Calculated properties

## Mo₂C (dimolybdenum carbide) (space group Pbcn), substitutional Ag on the C site
RPBE on r²SCAN geometries results
remark: not checked against measurements
solution energy of Ag relative to bulk Ag and diamond: 7.31 eV

## wurtzite GaN with Ca on 16.7% of the cation sites and Hf on 16.7% of the cation sites, (0001) film at -2% biaxial strain, one quasi-random Ga32Ca8Hf8N48 cell, lowest unconstrained path found for polarization reversal in 48 formula units
r²SCAN+rVV10 results
remark: not checked against measurements
ferroelectric switching barrier: 73.9 meV per formula unit

## an extra Sr atom in organosilicate glass (SiCOH) with one methyl group to three Si, charge 0, mean over cells' lowest sites
DFT (r2SCAN) results
remark: the glass is a bond-switching model
Bader partial charge of strontium: 1.69 e
spin moment of the whole cell (N↑ − N↓): 0.0 Bohr magnetons

## cubic zinc sulphide, S-on-Zn antisite, charge +2, atom: Zn with 3 S at 2.25 to 2.26 Å, 2.9 Å from the defect
HSE06 ΔSCF on r²SCAN geometries results
remark: such values missed their lab check, which had only other elements
Zn 2p core-level shift relative to the perfect crystal: 1.38 eV

## MgO (space group Fm-3m), Na on Mg's site next to Ti on Mg's site, charge -1, spin 1, about C2v symmetry, nucleus: O with 5 Mg at 2.03 to 2.10 Å and 1 Ti at 2.20 Å, 2.2 Å from the atom with the most spin, mean of 2 alike
PBEsol on HSE06 geometries results
¹⁷O isotropic hyperfine coupling constant: 1.67 MHz
anisotropic part b of the ¹⁷O hyperfine interaction (A∥ = a_iso + 2b): 1.88 MHz
¹⁷O quadrupole coupling constant: -0.43 MHz
integrated spin magnetization in the atom's Voronoi volume: 0.063 electrons

## non-crystalline In–Ga–Zn oxide with [In]:[Ga]:[Zn] = 2:3:1, O atom (bonded to 1 In and 2 Ga; 2.95 Å from the defect) at an O vacancy with one H 3.9 Å away (charge -1; as H on metal; the missing O was bonded to 1 In, 2 Ga and 1 Zn; the metals nearest to the vacant site are Zn at 1.5 Å, Ga at 1.8 Å, Ga at 2.1 Å, Zn at 2.6 Å and In at 3.6 Å)
LAK on r²SCAN geometries results
remark: such values missed their lab check; a learned potential made the glass; metals trap two of the electrons, and in HSE06 such forms are almost never as stable as charge +1
nuclear quadrupole coupling constant C_Q of ¹⁷O: 2.86 MHz

## gaseous BMe2(hfac), name: (hexafluoroacetylacetonato)dimethylborane
binary-encounter-Bethe (BEB) theory on Hartree-Fock orbitals with an ωB97M-V threshold results
remark: not checked against measurements
electron energy at the ionization cross section maximum: 100 eV

## BiSbTe₃ (space group P2/m), substitutional Mn on the Bi site, alloy with ordered site occupancies, growth conditions best suited to forming the defect, μ_Mn − μ_Mn(elemental) = -1.18 eV, μ_Bi − μ_Bi(elemental) = -0.55 eV
r²SCAN+rVV10 with HSE06 band edges results
remark: an unsure finite-size correction; not checked against measurements
formation energy in the -1 charge state with the Fermi level at the valence band maximum: 0.37 eV
ΔHf (EF = E_VBM + Eg/2): 0.07 eV

## clean (112̄0) GaN, reaction C3H8(g) → CH(CH3)2* + H* (dissociative adsorption; CH(CH3)2 goes to the Ga atom and H to the N atom) at two bonded surface atoms (bare Ga and bare N), simulation box cross-sectional area: 1.14 nm2
rev-vdW-DF2//r²SCAN+rVV10 results
remark: r2SCAN+rVV10 missed its lab check on barriers; a lower path may exist
transition-state energy above the adsorbed reactants: 1.62 eV
energy of the activated complex with the isolated reactants taken as zero: 1.21 eV
reverse activation barrier Ea,r: 1.96 eV
overall activation energy (maximum energy increase from any state to any later state): 1.62 eV

## Ge•(Si₂Ge) dangling bond near the relaxed Si₀.₅Ge₀.₅(001)/SiO₂ boundary, 0.5 Å into the Si0.5Ge0.5 from interface 2, total charge +1, reaction: Ge-H + H in a bond of the channel → bare Ge + H2
hybrid DFT (HSE06) results
remark: one path at one site in one model; the reactants have a lower arrangement; this method missed its lab check
reactant-state energy relative to the separated neutral dangling bond, H₂ gas molecule and hole at the top of the Si₀.₅Ge₀.₅ valence band: -0.26 eV

## non-crystalline In–Ga–Zn oxide with [In]:[Ga]:[Zn] = 10:1:1, In atom (bonded to 5 O; 3.75 Å from the defect) at an O vacancy (charge 0; the missing O was bonded to 3 In; nearest metals In at 2.1 Å, In at 2.2 Å, In at 2.8 Å, In at 3.6 Å and In at 3.6 Å)
HSE06 on r²SCAN geometries results
remark: such values missed their lab check, which had only other elements; a learned potential made the glass; it may ionize in a larger cell; includes a lasting rearrangement of the glass
¹¹⁵In quadrupole coupling C_Q (eQV_zz/h): -179 MHz

## SiBrI₃* → SiI₃* + Br* on the Si-terminated Mo₅Si₃(110) surface
r²SCAN+rVV10//rev-vdW-DF2 results
remark: not checked against measurements
reaction energy E_rxn, non-interacting separate adsorbates: -0.35 eV